DFT results

| crystal | case | functional | min. Mo-Ru interatomic distance, d_min [angstrom] | molybdenum solute charge by Bader partitioning [e] | additional expansion perpendicular to the boundary plane vs. the clean boundary [angstrom] |
|---|---|---|---|---|---|
| Mo at the (10-11)[1-210] symmetric tilt grain boundary in hcp Ru | substituting for Ru, 1.52 solute atoms per nm² | DFT-r2SCAN | 2.62 | 0.85 | 0.02 |